Simulation summary

With PET-MAD-S 1.6 (machine-learned potential), we obtain for Ca2MgHgAs4 (space group I-4m2) a volume of 22.7 Å³ per atom. With HSE06 hybrid DFT, we obtain for Pb4HgSeTe4 (space group I4mm) a computed band gap of 0.00 eV.